Computed values

r2SCAN meta-GGA predicts that LaMnCuGe2 in I-4m2 has a distance between the nearest copper and germanium atoms of 2.51 angstrom, a distance between the nearest manganese and germanium atoms of 2.51 angstrom and a distance between the nearest lanthanum and germanium atoms of 3.26 angstrom.
r2SCAN+rVV10 gives Rb3Sr2PaTe6 in C2/m a distance between the nearest protactinium and tellurium atoms of 3.03 angstrom, a distance between the nearest strontium and tellurium atoms of 3.32 angstrom and a distance between the nearest rubidium and tellurium atoms of 3.58 angstrom.
r2SCAN meta-GGA gives BaIr4In12 in Im-3m a distance between the nearest iridium and indium atoms of 2.58 angstrom and a distance between the nearest barium and indium atoms of 3.78 angstrom.
r2SCAN meta-GGA gives La4PdAl in P21/m a distance between the nearest lanthanum and palladium atoms of 2.77 angstrom and a distance between the nearest lanthanum and aluminum atoms of 3.24 angstrom.
r2SCAN meta-GGA gives Rh2HfSn in Fm-3m a distance between the nearest rhodium and hafnium atoms of 2.79 angstrom and a distance between the nearest rhodium and tin atoms of 2.79 angstrom.
r2SCAN meta-GGA gives HoAuGe in P63mc a distance between the nearest gold and germanium atoms of 2.62 angstrom and a distance between the nearest holmium and germanium atoms of 2.96 angstrom.
r2SCAN meta-GGA gives YbOsO3 in Cmcm a distance between the nearest osmium and oxygen atoms of 1.99 angstrom and a distance between the nearest ytterbium and oxygen atoms of 2.31 angstrom.
r2SCAN+rVV10 predicts that BaLaAuSe3 in P21/m has a distance between the nearest gold and selenium atoms of 2.66 angstrom, a distance between the nearest lanthanum and selenium atoms of 2.96 angstrom and a distance between the nearest barium and selenium atoms of 3.30 angstrom.
r2SCAN meta-GGA predicts that LaYPd2As2 in P-3m1 has a distance between the nearest palladium and arsenic atoms of 2.52 angstrom, a distance between the nearest yttrium and palladium atoms of 3.07 angstrom and a distance between the nearest lanthanum and arsenic atoms of 3.20 angstrom.
r2SCAN meta-GGA predicts that Cd3Al2Si3O12 garnet has a distance between the nearest silicon and oxygen atoms of 1.65 angstrom, a distance between the nearest aluminum and oxygen atoms of 1.91 angstrom and a distance between the nearest cadmium and oxygen atoms of 2.32 angstrom.
r2SCAN meta-GGA gives Zr2Fe3Ir in R-3m a first-neighbor distance r(Fe–Fe) of 2.51 angstrom, a distance between the nearest iron and iridium atoms of 2.58 angstrom and a distance between the nearest zirconium and iridium atoms of 2.95 angstrom.
r2SCAN meta-GGA predicts that Rb2SnO2 in P-1 has a distance between the nearest tin and oxygen atoms of 1.99 angstrom and a distance between the nearest rubidium and oxygen atoms of 2.81 angstrom.